Simulation summary

Task: estimate the r2SCAN+U result for MnGeF8 (C2/c).
Answer: atomic volume 11.8 Å^3/atom

Q: What does r2SCAN+rVV10 give for Cs2NaAuF6 (I4/mmm)?
A: The theoretical density is 5.63 g/cc, the energy relative to competing phases is 1 meV/atom and the E_coh per atom is 3.56 eV per atom.

Q: What does r2SCAN meta-GGA give for Sr2MgUO6 (I4/m)?
A: The magnetization M is 0.00 μ_B/atom.

Q: What does r2SCAN meta-GGA give for YIr2BeB2 (Cmmm)?
A: The atomic volume is 12.0 Å^3/atom.

Q: What does r2SCAN+U give for Fe2OBr4 (C2/m)?
A: The E_form is -0.85 eV per atom.

Task: estimate the r2SCAN meta-GGA result for Be2PtS3 (P42/mmc).
Answer: magnetization M 0.00 μ_B/atom

Q: What does GGA-PBE give for KSnP (P63mc)?
A: The atomic volume is 30.3 Å^3/atom.

Q: What does r2SCAN+rVV10 give for Al3O4F (P-3)?
A: The atomic volume is 8.9 Å^3/atom.

Q: What does r2SCAN+rVV10 give for KThI4 (C2/c)?
A: The E_form is -1.52 eV per atom.

Task: estimate the r2SCAN meta-GGA result for AlV2S4 (I41/amd).
Answer: magnetization M 0.00 μ_B/atom

Task: estimate the r2SCAN0 result for Rb2ThCl6 (P-3m1).
Answer: theoretical smallest direct band-gap energy Eg,dir 7.41 eV, theoretical density 3.55 g/cc and energy relative to competing phases 34 meV/atom

Q: What does r2SCAN meta-GGA give for Li2CaSn (Fm-3m)?
A: The theoretical density is 3.46 g/cc, the energy relative to competing phases is -55 meV/atom and the E_coh per atom is 2.70 eV per atom.